Simulation summary

FeCr₃O₆ (iron chromium oxide) (space group R3), (011̄2) surface by r2SCAN+U => surface energy σ 1.58 J m-2
hafnium zirconate (space group P4̄m2) by HSE => volume 11.1 Å^3/atom
HgPdPt2S4 (space group P42/mmc) by r²SCAN => net magnetic moment μ 0.00 μB/atom
NiZnGa₂ intermetallic (space group P4₂/mnm) by r2SCAN, from the optical spectrum => intraband plasma energy ħω_p 3.88 eV
chalcopyrite zinc silicon diphosphide, temperature: 300, grain: 20, mass of: Zn, mass: 28.0 by Boltzmann equation in r2SCAN, with Zn's mass set to 28 => share of κ_lat due to interband phonon tunnelling at 300 K (r2SCAN, Boltzmann equation, mass substitution on one element) 0.58 %, r2SCAN BTE 4ph share of heat-carrying phonon scattering at T = 300 K with mass substitution on one element 5.9 %, mean free path Λ50 at which the normalized cumulative κ_lat reaches 0.5 (r²SCAN BTE, one element's mass modified, T = 300 K) 283.0 nm, r2SCAN phonon thermal conductivity in the a direction at 300 K from Boltzmann transport theory with one element's mass artificially altered 48.59 W/(m K), b-axis lattice thermal conductivity at 300 K (BTE, r2SCAN) with the atomic mass of one element changed 48.59 W/(m K), c-axis lattice thermal conductivity at 300 K from the Boltzmann transport equation in r2SCAN with the atomic mass of one element altered 50.16 W/(m K)
titanium(IV) oxide-II, temperature: 300, bands: hse06, carriers: holes, doping: 19 by r2SCAN's bands fitted to HSE06's (without spin-orbit coupling) => HSE06 band gap of the band structure used 4.19 eV
MgTiSb₂O₈ (space group P2), temperature: 300, grain: 20 by Boltzmann equation in PET-MAD, on a structure that the potential relaxed and DFT didn't => coherence fraction κC/κL at 300 K (MLIP, BTE) 2.66 %, four-phonon scattering fraction for heat-carrying phonons at 300 K (BTE, MLIP) 2.3 %, phonon mean free path at 50% cumulative lattice thermal conductivity at 300 K (BTE, machine-learning potential) 60.2 nm, κL along a at 300 K (MLIP, BTE) 11.60 W/(m K), lattice thermal conductivity κb at 300 K from BTE calculations with an ML potential 10.44 W/(m K), c-axis κ_lat at 300 K from Boltzmann transport with a machine-learned force field 13.60 W/(m K)
ZrNbN (zirconium niobium nitride) (space group P4/nmm) by r²SCAN => crystallographic density Dx 7.72 g/cm3, formation energy with respect to competing phases 20 meV atom⁻¹, cohesive energy per atom 6.92 eV per atom, density of states at the Fermi energy 0.64 per eV per atom
Cs₃In₂As₃ (cesium indium arsenide) (space group C2/m) by HSE => calculated E_gap 1.43 eV
Ag₂AuGe (silver gold germanide) (space group Pmm2) by r²SCAN => net magnetic moment μ 0.00 μB/atom
Ca₉Sn₃Si₄O₁₆I₈ (space group P1) by r2SCAN+rVV10 => pressure coefficient of the mean refractive index 23.80 10⁻³ per GPa, maximum stress-optic constant C 16.88 per TPa, maximum acousto-optical figure of merit n⁶p²/(ρv³) for longitudinal sound waves 32.15 10⁻¹⁵ s³/kg, highest value of the Brillouin figure n⁷p²/(ρv) 608 10⁻⁹ m² s/kg
Be3SiAs2Te2 (space group P-4m2) by r2SCAN+rVV10 => net magnetic moment μ 0.00 μB/atom
V3BN (space group Cmcm), spin-orbit: if heavy by r2SCAN with the coupling to phonons => Sommerfeld coefficient γ (r2SCAN, SOC-corrected where applicable) 8.16 mJ/(mol K²)
CsIn₃F₆ (cesium indium fluoride) (space group Fm3̄m) by r2SCAN+rVV10 => volume 18.3 Å^3/atom
Pb2P2Se6 (space group R-3) by r²SCAN => B0 16 GPa
TiV₂O₇ (titanium vanadium oxide) (space group P1̄), temperature: 300 by Boltzmann equation in r2SCAN+U => r2SCAN+U BTE lattice thermal conductivity κ_lat at 300 K, averaged over x, y and z 1.71 W/(m K), κ_lat along the lowest-conductivity axis (T = 300 K, BTE, r²SCAN+U) 1.28 W/(m K), κL,max/κL,min at 300 K from the r²SCAN+U phonon BTE 1.66, mean phonon Γ/ω (r2SCAN+U, 300 K) 5.1 %, off-diagonal share of the phonon thermal conductivity at 300 K (Hubbard-corrected r2SCAN) 35 %